optB88-vdW//rev-vdW-DF2 gives the reaction Al(N(CH3)2)(dmap)* → Al(dmap)* + N(CH3)2* on Al/Ni-terminated NiAl(110) (dmap: 1-dimethylamino-2-propoxide) (remark: the same calculation in rev-vdW-DF2 missed its lab check) an ETS − EIS, with the adsorbed reactant as initial state of 1.05 eV. r2SCAN meta-GGA gives an In atom (neighbours O at 2.06, 2.12, 2.15, 2.17 and 2.23 Å; nearest metal In at 3.16 Å; 3.5 Å from the defect) at interstitial H (charge +1; as a hydroxyl; nearest metals In at 2.6 Å, In at 2.6 Å, In at 2.7 Å, In at 3.2 Å and In at 3.5 Å) in amorphous oxide with a metal composition of In:Ga:Zn = 4:1:1 (remark: not checked against measurements; a learned potential made the glass; the structure isn't a minimum in HSE06; without the cell's charged background, about 0.2 eV higher per unit of positive charge; with the core hole its sign may differ) an initial-state indium 1s core-electron binding energy minus its mean value in the film without defects of 0.14 eV and an initial-state contribution to the In 1s binding energy shift, referenced to the same atom with no defect present of 0.28 eV. transition-state theory on r2SCAN+rVV10 predicts that the reaction Br* + H* → HBr(g) (recombinative desorption) at two bonded surface atoms (Si-Br and C-H) on otherwise H-passivated 4H-SiC(11-20) (periodic surface cell, 1.07 nm²) (remark: this method missed its lab check on barriers; the products lie above the transition state; the saddle may be that of another motion) has a log10 of the rate constant in s⁻¹ at 1100 °C of 1.6, a log10 of the rate constant in s⁻¹ at 1350 °C of 3.7 and a log10 of the rate constant in s⁻¹ at 1600 °C of 5.2. ωB97X-D3(BJ) predicts that gaseous SiMe2(OEt) (name: ethoxodimethylsilicon) has a zero-point vibrational energy of 3.946 eV. r2SCAN + T-matrix and Boltzmann transport predicts that a substitutional Sn impurity at the Si site in β-N4Si3 in P63/m (neutral defects, 1 × 10²⁰ cm⁻³, 300 K, RTA) (remark: this method missed its lab check; may not be converged in the phonon mesh; this method makes the pure crystal's conductivity far too high) has a 50% accumulation frequency of the lattice thermal conductivity of 2.7 THz and a phonon MFP Λ at κ_cum/κL = 50% of 130 nm. one-shot HSE06 on r2SCAN+rVV10 orbitals and geometries gives a free-standing (001) slab of tetragonal (P42/nmc) ZrO2 with 6 cation layers (3.6 × 3.6 × 5.2 Å cell setting, +1.5% equibiaxial strain, adsorbate-free) (remark: not checked against measurements; it may have no barrier to the lower form; only metastable) a surface energy γ (mean of both faces, relative to the equally strained crystal) of 1.18 J/m² and an energy above the unstrained bulk P21/c phase of 457.1 meV per cation. HSE06 ΔSCF on r2SCAN+rVV10 geometries predicts that a C atom (in C10H25HfN2O; bonded to 3 H and C; one of 5 alike) of the adsorbed product of the step O-Hf(NEtMe)3* + tBuOH → O-Hf(NEtMe)2(OtBu)* + HNEtMe (earlier: Hf(NEtMe)4 binds at O-H and loses NEtMe as HNEtMe) on α-cristobalite SiO2(101) slab with single (Q3) silanols at a coverage of 4.9 nm⁻² (at a coverage of 0.61/nm²) (remark: its lab check passed, but had no case like this; the product may have lower forms) has a C 1s binding energy (referenced to the vacuum level of the adsorbate-free surface, calibrated to one measured line) of 289.95 eV. r2SCAN+rVV10 gives a freestanding HfO2 membrane with (011) faces and 8 cation layers, derived from the polar oIII polymorph (Pca2_1) (c as the polar axis, uptake of 3 H2O per surface in a 37 Å² cell) (remark: not checked against measurements) a Δd_1,2/d_bulk (cation layers counted from the positive-polarization face) of -7.9 %, a Δd_2,3/d_bulk (cation layers counted from the positive-polarization face) of 3.2 %, a Δd_3,4/d_bulk (cation layers counted from the positive-polarization face) of 0.7 %, a Δd_4,5/d_bulk (cation layers counted from the positive-polarization face) of 0.9 %, a Δd_5,6/d_bulk (cation layers counted from the positive-polarization face) of 0.8 % and a Δd_6,7/d_bulk (cation layers counted from the positive-polarization face) of -1.1 %.